r²SCAN ΔSCF on r²SCAN+rVV10 geometries predicts that a Cl atom (bonded to Al, and to 2 Co of the surface) of intact adsorbed AlMe2Cl on bare Co(0001) (coverage 1.19 per nm²) (remark: its lab check passed, but had no case like this; partly dissociated, with a bond stretched by over 18%; at best metastable, as a reacted form is lower) has a Cl 2p3/2 BE (vs. E_F, one-point calibration to experiment) of 198.84 eV.

r²SCAN ΔSCF on r²SCAN+rVV10 geometries predicts that a Cl atom (bonded to Ti, and to Hf of the surface) of intact adsorbed TiCl4 on amorphous HfO2 with 6.7 F atoms/nm² (coverage 0.84 per nm²) (remark: its lab check passed, but had no case like this; one small patch, and a learned potential made the glass; the surface is metastable, as it has a lower form; a bond of the surface opens) has an E_B(Cl 2p3/2) (adsorbate-free surface E_vac = 0, calibrated to one experimental line) of 204.31 eV.

HSE06 ΔSCF on r²SCAN+rVV10 geometries predicts that a Cl atom (in Cl4Hf; bonded to Hf; Cl-Hf 2.34 Å; one of 2 alike) of reacted HfCl4 (turned into Cl4H2HfS (with H2S from the slab, on S and Zn)) on zinc-blende ZnS(110) with 1 H2S per top Zn (⅓ dissociated into SH and H) (coverage 0.82 per nm²) (remark: its lab check passed, but had no case like this; the surface is metastable, as it has a lower form; other products may be lower) has an E_B(Cl 2p3/2) (adsorbate-free surface E_vac = 0, calibrated to one experimental line) of 203.61 eV.

r²SCAN ΔSCF on r²SCAN+rVV10 geometries gives a Cl atom (bonded to 2 Al of the surface) of reacted ClF3 (split into Cl (on Al) and 3 × F (on Al)) on bare Al(111) (coverage 0.91 per nm²) (remark: its lab check passed, but had no case like this; other products may be lower) a Cl 2p3/2 BE (vs. E_F, one-point calibration to experiment) of 199.31 eV.

PBEsol ΔSCF on r²SCAN+rVV10 geometries predicts that a Cl atom (in Cl2Nb; bonded to Nb, and to W of the surface; one of 2 alike) of reacted NbCl5 (split into Cl2Nb (on W) and 3 × Cl (on W)) on bare W(110) (coverage 0.88 per nm²) (remark: its lab check passed, but had no case like this; other products may be lower) has a Cl 2p3/2 BE (vs. E_F, one-point calibration to experiment) of 199.15 eV.

HSE06 ΔSCF on r²SCAN+rVV10 geometries gives a Cl atom (bonded to 2 Zn of the surface) of reacted BCl3 (split into BCl2 (on O) and Cl (on Zn)) on fluorinated wurtzite ZnO(10-10), with 11.9 F per nm² (coverage 0.75 per nm²) (remark: its lab check passed, but had no case like this; the surface is metastable, as it has a lower form; other products may be lower) an E_B(Cl 2p3/2) (adsorbate-free surface E_vac = 0, calibrated to one experimental line) of 205.85 eV.

HSE06 ΔSCF on r²SCAN+rVV10 geometries gives a Cl atom (bonded to Zr; accepting an H bond from N; one of 2 alike) of intact adsorbed ZrCl4 on β-Si3N4(10-10) with 4.5 NH2 and 4.5 NH per nm² (coverage 0.76 per nm²) (remark: its lab check passed, but had no case like this) an E_B(Cl 2p3/2) (adsorbate-free surface E_vac = 0, calibrated to one experimental line) of 202.71 eV.

r²SCAN ΔSCF on r²SCAN+rVV10 geometries gives a Cl atom (bonded to Hf; Cl-Hf 2.36 Å) of intact adsorbed HfCl4 on bare β-Ga2O3(010) (coverage 0.73 per nm²) (remark: its lab check passed, but had no case like this; the surface is metastable, as it has a lower form; at best metastable, as a reacted form is lower; a bond of the surface opens) an E_B(Cl 2p3/2) (adsorbate-free surface E_vac = 0, calibrated to one experimental line) of 204.08 eV.

r²SCAN ΔSCF on r²SCAN+rVV10 geometries gives a Cl atom (bonded to 2 La of the surface) of reacted SiH2Cl2 (split into ClH2Si (on La and O) and Cl (on La)) on bare hexagonal La2O3(0001) surface (coverage 0.83 per nm²) (remark: its lab check passed, but had no case like this; other products may be lower; a little less sure, as it converged slowly) an E_B(Cl 2p3/2) (adsorbate-free surface E_vac = 0, calibrated to one experimental line) of 202.41 eV.

PBEsol ΔSCF on r²SCAN+rVV10 geometries gives a Cl atom (bonded to Ga of the surface) of reacted SiH2Cl2 (split into ClH2Si (on As) and Cl (on Ga)) on pristine In0.5Ga0.5As (110) facet (coverage 0.69 per nm²) (remark: its lab check passed, but had no case like this; the alloy is an ordered stand-in; other products may be lower) an E_B(Cl 2p3/2) (adsorbate-free surface E_vac = 0, calibrated to one experimental line) of 202.81 eV.

r²SCAN ΔSCF on r²SCAN+rVV10 geometries gives a Cl atom (bonded to Al, and to Cu of the surface; one of 2 alike) of intact adsorbed AlMeCl2 on bare Cu(111) (coverage 1.14 per nm²) (remark: its lab check passed, but had no case like this) a Cl 2p3/2 BE (vs. E_F, one-point calibration to experiment) of 198.57 eV.

r²SCAN ΔSCF on r²SCAN+rVV10 geometries gives a Cl atom (in Cl2Hf; bonded to Hf, and to 2 Ti of the surface; one of 2 alike) of reacted HfCl4 (split into Cl2Hf (on Ti) and 2 × Cl (on Ti)) on clean (0001) surface of titanium (coverage 0.84 per nm²) (remark: its lab check passed, but had no case like this; other products may be lower) a Cl 2p3/2 BE (vs. E_F, one-point calibration to experiment) of 199.76 eV.

r²SCAN ΔSCF on r²SCAN+rVV10 geometries predicts that a Cl atom (in Cl3Ti; bonded to Ti) of the adsorbed product of the step TiCl4 → TiCl3* + Cl* on clean (111) surface of platinum (coverage 0.94 per nm²) (remark: its lab check passed, but had no case like this; the program warned about the relaxation's electronic state; the product may have lower forms) has a Cl 2p3/2 BE (vs. E_F, one-point calibration to experiment) of 197.98 eV.

RPBE ΔSCF on r²SCAN+rVV10 geometries predicts that a Cl atom (in Cl2P; bonded to P, and to Ti of the surface; one of 2 alike) of reacted PCl3 (split into Cl2P (on Ti) and Cl (on Ti)) on bare TiN(100) (coverage 0.86 per nm²) (remark: its lab check passed, but had no case like this; other products may be lower) has a Cl 2p3/2 BE (vs. E_F, one-point calibration to experiment) of 199.51 eV.

PBEsol ΔSCF on r²SCAN+rVV10 geometries predicts that a Cl atom (bonded to Al, and to Ta of the surface) of intact adsorbed AlMe2Cl on clean, distorted cubic TaN(100) surface (coverage 0.65 per nm²) (remark: its lab check passed, but had no case like this; the thin slab distorts; the surface is metastable, as it has a lower form; the slab is probably too thin, so it may be 0.4 eV off) has a Cl 2p3/2 BE (vs. E_F, one-point calibration to experiment) of 200.15 eV.

HSE06 ΔSCF on r²SCAN+rVV10 geometries gives a Cl atom (in ClH2Si; bonded to Si) of reacted SiH2Cl2 (split into ClFH2Si (with F from the slab, with no bond to the surface) and Cl (on Al)) on AlN(10-10), with one F on each top Al and one H on each top N (coverage 1.08 per nm²) (remark: its lab check passed, but had no case like this; other products may be lower) an E_B(Cl 2p3/2) (adsorbate-free surface E_vac = 0, calibrated to one experimental line) of 206.28 eV.